Computed values

r²SCAN run on TaNbSe₈ (space group P422, no. 89), (100) face, slab thickness = 5.9 Å (remark: doubtful: it includes the strain energy of another functional's geometry) finished: E_surf = 0.06 J/m²
LDA run on LaCoAl₄ (space group Pmma, no. 51) finished: density of electronic states g(E) within roughly 0.4 eV on either side of the Fermi level = 0.302 states/eV per atom
MACE-MPA-0+D3(BJ) (machine-learned potential) run on Ba₂ZrTiO₆ (space group Pmm2, no. 25), neutral antisite zirconium on the titanium sublattice, 40-atom supercell, elemental reference states finished: formation energy E_f = -0.69 eV
PBE run on CdCu2 (space group I4/mmm), (110) surface, 8.7 Å film finished: E_surf = 0.96 J/m²
PBEsol run on GeO₂ (space group I4₁/amd, no. 141), (001) face, slab thickness = 6.8 Å finished: E_surf = 1.89 J/m²
PBEsol run on CdHgZnTe₃ (space group P3m1, no. 156), (112̄0) face, slab thickness = 9.0 Å finished: E_surf = 0.22 J/m²
PBE+D3(BJ) run on Ge₃N₄ (space group I4̄3d, no. 220), carbon-for-nitrogen substitution, 1 in every 16 substituted finished: substitution energy E_sub = 2.27 eV
PBEsol run on InSe, sheet finished: E_vac − E_CBM = 4.33 eV